Simulation summary

Formula  Space group  Case  Method  Remark  Result
2H-S2W  -  point defect N_{i}  DD-RSH-CAM  a lower state may be missing; this method missed its lab check  highest stable charge state 0.00 e; lower end of the stable charge-state range -1 e
single Ir adatom at a B-type step on Ir(111) with Ge in every other edge site  -  -  transition-state theory on r2SCAN+rVV10  this method missed its lab check on barriers; the adatom is metastable, as it's lower once it enters or rearranges the surface; the added element's arrangement is assumed  intralayer hop rate per path on the terrace, 25 °C 7.4e+06 s⁻¹; intralayer hop rate per path on the terrace, 100 °C 9.4e+07 s⁻¹; intralayer hop rate per path on the terrace, 250 °C 1.7e+09 s⁻¹; intralayer hop rate per path on the terrace, 400 °C 8.5e+09 s⁻¹
clean Ru(0001)  -  C atom (in C12H10Mo; bonded to H and 2 C, and to 2 Ru of the surface) of reacted Mo(C6H6)2 (split into C12H10Mo (on Ru) and 2 × H (on Ru)), 0.99 nm⁻² coverage  PBEsol ΔSCF on r2SCAN+rVV10 geometries  not checked against measurements; other products may be lower  core-level C 1s binding-energy shift (relative to C bonded to H, 2 C and Mo in gaseous Mo(C6H6)2, after adding the adsorbate-free surface's work function) -0.04 eV
zincblende AlP  F-43m  point defect O_{i}, charge state -2, free-carrier scattering neglected, defect concentration 1 × 10²⁰ cm⁻³, T = 300 K, RTA  HSE06 (partly with r2SCAN force constants) + T-matrix and Boltzmann transport  the same calculation in r2SCAN missed its lab check on dopants that give free carriers; the defect's scattering is probably a little low  50% accumulation frequency of the lattice thermal conductivity 2.1 THz; phonon mean free path Λ corresponding to a normalized cumulative thermal conductivity of 50% 380 nm
gas-phase dissociation SiMe3F⁺ → SiMe2F + CH3⁺  -  -  ωB97M-V//ωB97X-D3(BJ)  not checked against measurements  dissociation energy at 0 K 4.03 eV
isolated system of one neutral nickel atom and one neutral xenon atom  -  lowest-energy state found, with respect to the isolated atoms  scalar-relativistic r2SCAN  not checked against measurements  interatomic potential at 1.3 Å 38.96 eV; interatomic potential at 1.4 Å 24.82 eV; interatomic potential at 1.5 Å 15.71 eV; interatomic potential at 1.6 Å 9.818 eV; interatomic potential at 1.8 Å 3.649 eV; interatomic potential at 2 Å 1.353 eV
charge-compensated Al-doped tetragonal HfO2 (P42/nmc) with Al on 6.25% of cation sites and vacancies on 1.56% of O sites  -  epitaxial constraint: polar phase (001), biaxial strain -2%, orientation of lowest energy for this phase, 1 SQS, Hf30Al2O63  r2SCAN  the same calculation in r2SCAN+rVV10 missed its lab check; the tetragonal cell is distorted, and is tetragonal only on average  average low-frequency dielectric constant at constant strain 26.3; static dielectric constant ε33 along the film normal (fixed strain, 4-fold axis along the normal) 20.1; lowest principal clamped static permittivity ε^S 19.7; intermediate principal low-frequency dielectric constant at constant strain, ionic plus electronic 27.9; largest principal low-frequency dielectric constant, clamped (fixed strain) 31.2
low-density a-InGaZnO4 (ρ = 5.24 g/cm³)  -  Ga atom (bonded to 4 O; 3.59 Å from the defect) at interstitial H (charge -1; as a hydroxyl; nearest metals Zn at 2.4 Å, In at 2.6 Å, In at 3.0 Å, Ga at 3.2 Å and Ga at 3.2 Å)  LAK on r2SCAN geometries  such values missed their lab check; a learned potential made the glass; metals trap two of the electrons, and in HSE06 such forms are almost never as stable as charge +1; includes a lasting rearrangement of the glass  ⁷¹Ga NMR quadrupolar coupling parameter C_Q 19.6 MHz
gaseous SO(OH)  -  name: hydroxooxosulfur  ωB97X-D3(BJ)  -  Hirshfeld charge on S 0.32 e; Hirshfeld charge of the lone O atom attached to the central S atom -0.29 e; Hirshfeld partial charge of the OH fragment -0.03 e; Hirshfeld spin population on the S atom 0.58; Hirshfeld spin population on the terminal O atom bonded to the central S 0.32; unpaired spin population on the hydroxyl ligand from Hirshfeld analysis 0.10
non-crystalline In-Ga oxide of metal composition In:Ga = 3:1  -  Ga atom (bonded to 5 O at 1.86 to 2.04 Å), melt-quench model no. 1, without defects  r2SCAN with semicore states  such values missed their lab check; a learned potential made the glass  ⁷¹Ga NMR quadrupolar coupling parameter C_Q 11.4 MHz
BN  F-43m  antiphase domain boundary on (110), electron-doped to 10×10²⁰ free carriers/cm³, after lateral sliding from ideal registry  HSE06 on r2SCAN geometries  not checked against measurements; the cell has little or no gap  fault energy per unit area 6118 mJ/m²
exchange reaction TaF5(g) + AlH3(g) → TaHF4(g) + AlH2F(g)  -  -  ωB97X-D3(BJ)  -  Ta–H internuclear separation for the new bond in the first-listed product 1.75 Å; MBO(Ta–H) for the new bond in the first product 0.98; partial atomic charge (Hirshfeld) on Ta in product 1 0.94 e; Al-F bond length in the second product (bond formed by the reaction) 1.66 Å; Mayer's bond order for the new aluminum-fluorine bond in the second-listed product 1.08; Al Hirshfeld charge (product 2) 0.61 e
the C54 TiSi2(001) / 6.8 C atoms per nm² / C54 TiSi2(001) junction  -  listed from the bottom up, close-packed rows parallel, with a the shortest axis and c the longest  RPBE  the same calculation in r2SCAN missed its lab check; an idealized interface; a lower structure may exist  interface-stack work of separation, weakest plane 1.69 J/m2
SiH3SiHSiH3 adspecies on the Si-terminated (011) surface of IrSi (cell axes b < a < c)  -  -  RPBE//rev-vdW-DF2  the same calculation in rev-vdW-DF2 missed its lab check; an adsorbate has partly split; some starts fell apart, so it may be short-lived  formation energy (reference species: SiH4(g), H2(g)) -1.03 eV
gaseous MoCp(CO)3⁺  -  cation of: tricarbonyl(cyclopentadienyl)molybdenum  ωB97M-V//ωB97X-D3(BJ)  -  spin degeneracy of the electronic ground state 1
La2O3  P-3m1  A-type structure, in shear on (11-20) along [0001], other stresses relaxed  r2SCAN  the indices depend on the axes' setting, which may be turned 180° about c from the usual one  bond distance r_La–O (bond with the largest elongation, shear strain 17.5%) 3.337 Å; bond distance r_La–O (bond with the largest elongation, shear strain 21%) 3.493 Å; bond distance r_La–O (bond with the largest elongation, shear strain 24.5%) 3.646 Å; bond distance r_La–O (bond with the largest elongation, shear strain 28%) 3.791 Å; bond distance r_La–O (bond with the largest elongation, shear strain 31.5%) 3.931 Å; bond distance r_La–O (bond with the largest elongation, shear strain 35%) 4.062 Å